DFT results

| compound | system | theory | remark | result |
|---|---|---|---|---|
| nitrogen substituting for oxygen near the interface of amorphous SiO$_{2}$ on amorphous InGaZnO$_{4}$ | 1.3 Å into the amorphous InGaZnO4 from interface 1 | hybrid DFT (HSE06) | one site in one model; the glass itself may hold the carrier; this method missed its lab check | transition level above valence band of amorphous InGaZnO4 (0/-1) 2.16 eV |
| V_O + N near the interface of a-Al$_{2}$O$_{3}$ on a-InGaZnO$_{4}$ | 6.6 Å into the amorphous InGaZnO4 from interface 2 | hybrid DFT (HSE06) | one site in one model; a metastable level; the glass itself may hold the carrier; includes a wider rearrangement of the stack; its depth differs with its charge; this method missed its lab check | transition level above valence band of amorphous InGaZnO4 (+1/0) 1.86 eV |
| indium substituting for hafnium near the interface of amorphous HfO$_{2}$ on amorphous InGaZnO$_{4}$ | 0.4 Å into the amorphous HfO2 from interface 1, at a site bonded to 6 O | hybrid DFT (HSE06) | one site in one model; a metastable level; not converged with the cell's size; this method missed its lab check | transition level above valence band of amorphous InGaZnO4 (0/-1) 1.15 eV; transition level below conduction band of amorphous InGaZnO4 (0/-1) 1.48 eV; transition level above valence band of amorphous HfO2 (0/-1) 0.87 eV; transition level below conduction band of amorphous HfO2 (0/-1) 4.68 eV |